Q: What does harmonic transition-state theory on RPBE//rev-vdW-DF2 give for CH3NHC* → CH3NC* + H* on Al/Co-terminated CoAl(110)?
A: The log10 of the forward rate coefficient in s⁻¹ at 200 °C is -1.3, the log10 of the forward rate coefficient in s⁻¹ at 300 °C is 1.2, the log10 of the forward rate coefficient in s⁻¹ at 400 °C is 2.9 and the base-10 logarithm of the per-site reverse rate constant in s⁻¹ at 300 °C and unit coverages is -0.2.

Q: What does harmonic transition-state theory on r²SCAN+rVV10//rev-vdW-DF2 give for the reaction Ru(dmbd)(CO)3* → Ru(CH3C(CH)C(CH2)CH3)(CO)3* + H* on Ru(10-11) (dmbd: 2,3-dimethylbutadiene) (remark: the same calculation in rev-vdW-DF2 missed its lab check on barriers; it probably has a faster way to split)?
A: The log10 of the forward rate coefficient in s⁻¹ at 200 °C is 11.1, the log10 of the forward rate coefficient in s⁻¹ at 300 °C is 11.5, the log10 of the forward rate coefficient in s⁻¹ at 400 °C is 11.8, the base-10 logarithm of the per-site reverse rate constant in s⁻¹ at 300 °C and unit coverages is 4.4 and the log10 of the reactive sticking probability at 300 °C is 0.0.

Task: estimate the harmonic transition-state theory on optB88-vdW//rev-vdW-DF2 result for CH2CHCH2(a) → CH2CCH2(a) + H(a) on the Cu(111) facet (remark: the same calculation in rev-vdW-DF2 missed its lab check on barriers).
Answer: log10 of the forward rate coefficient in s⁻¹ at 200 °C -2.9, log10 of the forward rate coefficient in s⁻¹ at 300 °C -0.1, log10 of the forward rate coefficient in s⁻¹ at 400 °C 1.9 and base-10 logarithm of the per-site reverse rate constant in s⁻¹ at 300 °C and unit coverages 8.0

Task: estimate the harmonic transition-state theory on RPBE//rev-vdW-DF2 result for the elementary reaction SiH2I2* → SiH2I* + I* on Si-terminated MoSi2(112) (tetragonal phase) at a preadsorbed Si coverage of 16.9 nm⁻² (in-plane cell area 1.24 nm²) (remark: the surface itself rearranges; the layer rearranges into a lower form than its reference; the layer has a lower arrangement that the search missed; counts from the reactant's rearranged layer; the reactant is unbound in this method, so this means little).
Answer: log10 of the forward rate coefficient in s⁻¹ at 200 °C 8.7, log10 of the forward rate coefficient in s⁻¹ at 300 °C 9.4 and log10 of the forward rate coefficient in s⁻¹ at 400 °C 9.8

Task: estimate the harmonic transition-state theory on rev-vdW-DF2 result for MoO2Cl2* dissociation to MoO2Cl* + Cl* on NH/Mo(110) with 10.7 NH species/nm² (in-plane cell area 1.12 nm²) (remark: this method missed its lab check on clean surfaces' barriers; the layer rearranges into a higher form than its reference, and a lower one may exist; only an estimate, as no saddle converged; may be too fast, as any rise to the separated fragments isn't counted).
Answer: log10 of the forward rate coefficient in s⁻¹ at 200 °C 4.2, log10 of the forward rate coefficient in s⁻¹ at 300 °C 5.8, log10 of the forward rate coefficient in s⁻¹ at 400 °C 6.9 and log10 of the reactive sticking coefficient at 300 °C, neglecting site blocking by the layer 0.0

Q: What does harmonic transition-state theory on r²SCAN+rVV10//rev-vdW-DF2 give for CHCHCHCCHC(a) → CCHCHCCHC(a) + H(a) on the Rh(111) facet (remark: the same calculation in rev-vdW-DF2 missed its lab check on barriers; the slab's lower magnetic state isn't used)?
A: The log10 of the forward rate coefficient in s⁻¹ at 200 °C is 10.9, the log10 of the forward rate coefficient in s⁻¹ at 300 °C is 11.4, the log10 of the forward rate coefficient in s⁻¹ at 400 °C is 11.7 and the base-10 logarithm of the per-site reverse rate constant in s⁻¹ at 300 °C and unit coverages is 7.6.

Task: estimate the harmonic transition-state theory on optB88-vdW//rev-vdW-DF2 result for the reaction CH3CHCHN(CH2)CH2* → CH2CHCHN(CH2)CH2* + H* on Si-terminated NiSi2(111) (remark: the same calculation in rev-vdW-DF2 missed its lab check on barriers).
Answer: log10 of the forward rate coefficient in s⁻¹ at 200 °C 1.8, log10 of the forward rate coefficient in s⁻¹ at 300 °C 3.7, log10 of the forward rate coefficient in s⁻¹ at 400 °C 5.1 and base-10 logarithm of the per-site reverse rate constant in s⁻¹ at 300 °C and unit coverages 8.1

Q: What does harmonic transition-state theory on RPBE//rev-vdW-DF2 give for the surface reaction CH2C(O)CCO* + O* ⟶ CHC(O)CCO* + OH* on the Ir(211) slab?
A: The 200 °C forward rate constant per site at unit coverages, log10(k/s⁻¹) is -8.1, the 300 °C forward rate constant per site at unit coverages, log10(k/s⁻¹) is -4.5, the 400 °C forward rate constant per site at unit coverages, log10(k/s⁻¹) is -2.0 and the base-10 logarithm of the per-site reverse rate constant in s⁻¹ at 300 °C and unit coverages is -5.0.

Q: What does harmonic transition-state theory on rev-vdW-DF2 give for the reaction Mo((CH3)3CNH)((CH3)3CN)(NH2)* + H* → Mo((CH3)3CN)(NH2)* + (CH3)3CNH2* on Mo/N-terminated β-Mo2N(001) (remark: this method missed its lab check on barriers; the program warned about an electronic state; the saddle is only one stage's, and another may be higher; DFT didn't follow the whole path)?
A: The 200 °C forward rate constant per site at unit coverages, log10(k/s⁻¹) is -9.7, the 300 °C forward rate constant per site at unit coverages, log10(k/s⁻¹) is -5.6, the 400 °C forward rate constant per site at unit coverages, log10(k/s⁻¹) is -2.8 and the base-10 logarithm of the per-site reverse rate constant in s⁻¹ at 300 °C and unit coverages is -4.1.

Q: What does harmonic transition-state theory on rev-vdW-DF2 give for breakdown of Ti(NH)Cl already adsorbed on N/Ti-terminated TiN(100) into TiCl* and NH* (remark: this method missed its lab check on barriers; the saddle has no imaginary mode on a rigid slab)?
A: The log10 of the forward rate coefficient in s⁻¹ at 200 °C is -15.7, the log10 of the forward rate coefficient in s⁻¹ at 300 °C is -10.7, the log10 of the forward rate coefficient in s⁻¹ at 400 °C is -7.2 and the base-10 logarithm of the per-site reverse rate constant in s⁻¹ at 300 °C and unit coverages is 10.6.

Task: estimate the harmonic transition-state theory on rev-vdW-DF2 result for scission of surface-bound CH3N(C)CH2CH2N into surface-bound CH3NCH2CH2N and a carbon adatom on the Al/Ni termination of NiAl(110) (remark: this method missed its lab check on barriers).
Answer: log10 of the forward rate coefficient in s⁻¹ at 200 °C 0.7, log10 of the forward rate coefficient in s⁻¹ at 300 °C 2.8, log10 of the forward rate coefficient in s⁻¹ at 400 °C 4.3 and base-10 logarithm of the per-site reverse rate constant in s⁻¹ at 300 °C and unit coverages 3.9

Task: estimate the harmonic transition-state theory on r²SCAN+rVV10//rev-vdW-DF2 result for the reaction TaH2Cp2* → TaH2(Cp)* + (Cp)* on Si-terminated TaSi2(10-12) (remark: the same calculation in rev-vdW-DF2 missed its lab check on barriers; the barrier may be far too high, as the path may not begin at the reactant's lowest pose).
Answer: log10 of the forward rate coefficient in s⁻¹ at 200 °C -1.4, log10 of the forward rate coefficient in s⁻¹ at 300 °C 1.2 and log10 of the forward rate coefficient in s⁻¹ at 400 °C 3.0